Simulation summary

NaNi2CoO6 (C2/m) | r2SCAN+U+rVV10 | bulk modulus: 84 GPa
Ga2SbSe2 (R-3m) | hybrid DFT (HSE06) | computed least direct gap: 0.29 eV | computed band gap with spin-orbit coupling: 0.00 eV